With DFT-r2SCAN, we obtain for pyrochlore yttrium hafnate [Fd-3m] a Fröhlich α (electrons) of 2.56, an electron polaron stabilization energy of 177 meV, a polaron effective mass m*p (electron) of 1.2 m_e and a ⟨ħω_LO⟩ of 67 meV.
Calculations on conduction-band electrons in RbSr(CO3)F [P-6m2] with HSE06 + spin-orbit coupling yield a S (600 K, doping 1e+18 cm⁻³) of -510 uV/K, a S (600 K, doping 1e+19 cm⁻³) of -314 uV/K and a S (600 K, doping 1e+20 cm⁻³) of -136 uV/K.
With DFT-r2SCAN, we obtain for La3Ru4Sn13 [Pm-3n] (remark: has imaginary modes) a frequency of the most unstable phonon mode of -29 cm-1 and an ω_max of 227 cm-1.
Calculations on potassium hexafluororhodate(IV) [P-3m1] with DFT-r2SCAN yield a specific heat cv at 298 K of 0.660 J/(g K).
With DFT-HSE06, we obtain for Zn3BeSe4 [I-42m] an ε∞ of 5.91, a refractive index (RI) of 2.43, a birefringence Δn of 0.010, an electronic zero-frequency reflectivity R(0) of 0.174 and an electronic polarizability of 25.1 Å³ per formula unit.
Calculations on positive charge carriers (holes) in CsK2Ho(PO4)2 [P-3m1] with r2SCAN + spin-orbit coupling (remark: The holes are so heavy that they may hop rather than move in bands, which the calculation assumes) yield a S (600 K, doping 1e+18 cm⁻³) of 843 uV/K, a S (600 K, doping 1e+19 cm⁻³) of 645 uV/K, a S (600 K, doping 1e+20 cm⁻³) of 446 uV/K and a S (600 K, doping 1e+21 cm⁻³) of 247 uV/K.
With r2SCAN+rVV10, we obtain for Sr3Te2Se [P-3m1] a phonon free energy at 50 K of 18 meV/atom, a phonon free energy at 100 K of 12 meV/atom, a phonon free energy at 200 K of -16 meV/atom, a phonon free energy at 298 K of -56 meV/atom, a phonon free energy at 600 K of -223 meV/atom and a phonon free energy at 1000 K of -503 meV/atom.
With r2SCAN + spin-orbit coupling, we obtain for conduction-band electrons in Ca2GaAlO5 [Ima2] a S (300 K, doping 1e+18 cm⁻³) of -393 uV/K, a S (300 K, doping 1e+19 cm⁻³) of -204 uV/K and a S (300 K, doping 1e+20 cm⁻³) of -64 uV/K.